First-principles data

TaN (tantalum mononitride) (No. 187), migration of the P interstitial, in its equilibrium configuration P kicks out a host N atom and occupies its site
functional: RPBE on rescaled r2SCAN geometries
remark: not checked against measurements; the small cell strains the interstitial, raising its energy; the small cell strains the saddle, raising its energy; a lower path may have been missed
migration barrier for diffusion within the (001) plane (without zero-point energy): 3.63 eV
migration barrier for diffusion within the (001) plane (with zero-point energy from r2SCAN): 3.60 eV

NbB2 (niobium diboride) (No. 191), migration of the F interstitial
functional: r2SCAN
remark: not checked against measurements; the real crystal is probably full of vacancies, unlike this ideal one
migration barrier for diffusion within the (001) plane (without zero-point energy): 0.42 eV
migration barrier for diffusion within the (001) plane (with zero-point energy): 0.40 eV

TiAl3 (titanium trialuminide) (No. 139), migration of the I interstitial, in its equilibrium configuration I kicks out a host Al atom and occupies its site
functional: PBEsol on rescaled r2SCAN geometries
remark: not checked against measurements; the lowest interstitial has a host atom off its site, which may take a high barrier to reach; a lower, broken-up form of the interstitial isn't counted; the small cell strains the saddle, raising its energy; a lower path may have been missed; reaching this path from the most stable site may cost more
migration barrier for diffusion within the (001) plane (without zero-point energy): 2.25 eV
migration barrier for diffusion within the (001) plane (with zero-point energy from r2SCAN): 2.24 eV

Al3Ni2 (No. 164), migration of the He interstitial
functional: r2SCAN+rVV10 on rescaled r2SCAN geometries
remark: not checked against measurements
migration barrier for diffusion within the (001) plane (without zero-point energy): 2.45 eV
migration barrier for diffusion within the (001) plane (with zero-point energy from r2SCAN): 2.40 eV